First-principles data

* hexagonal RbTiBr3 (P63/mmc, hexagonal): LDA volume 26.9 Å³ per atom
* orthorhombic RuPtAl2 (Cmcm, orthorhombic): RPA@r²SCAN energy relative to the P4/mmm order with 67% unlike pairs 43.82 meV/atom
* rhombohedral W5Al2C3 (R-3m, rhombohedral): PBEsol formation energy 0.05 eV per atom
* Mg2ZnO3 (I4/mmm): LDA electron effective mass 0.29 electron masses
* half-Heusler TiPtGe (F-43m), +1.2% biaxial strain in the (110) plane: B3PW91 theoretical smallest direct gap 2.851 eV
* orthorhombic V2Pt3 (Immm, orthorhombic), at 1.5 GPa: r2SCAN volume 14.3 Å³ per atom
* Hf4TaSe5Te5 (P3m1): HSE06 density of states within about 0.4 eV of the Fermi level 0.172 states/eV per atom
* tetragonal Li10Zn4O9 (P42/nmc, tetragonal), +1.5% biaxial strain in the (001) plane, other dimensions held: r2SCAN hole mass (harmonic mean over directions) 1.876 m_e, energy relative to the unstrained cell 3.209 meV/atom, mean in-plane stress, positive in tension 3.540 GPa
* trigonal SrCa3Cu4 (P3m1, trigonal): HISS theoretical band gap 0.00 eV
* orthorhombic Nb2MoO8 (Cmm2, orthorhombic): PBEsol electron effective mass 1.24 electron masses
* CaAu5 (P6/mmm): PBEsol shear modulus (Hill average) 37.05 GPa, Young's modulus (Hill average) 100.8 GPa, elastic constant C11 172.8 GPa, elastic constant C12 86.38 GPa, elastic constant C13 91.04 GPa, elastic constant C33 212.2 GPa
* tetragonal CoNi2Li (P4/mmm, tetragonal): MS2 formation energy 0.06 eV per atom